crystal & space group & functional & result \\
\hline
SrPd9Ge3 & C2/m & DFT-r2SCAN & distance between the nearest palladium and germanium atoms 2.45 Å; distance between the nearest strontium and palladium atoms 3.12 Å \\
Li2ClF & P4/nmm & DFT-r2SCAN & energy above the convex hull 28 meV/atom; cohesion energy 3.93 eV per atom; ρ 2.23 g cm⁻³ \\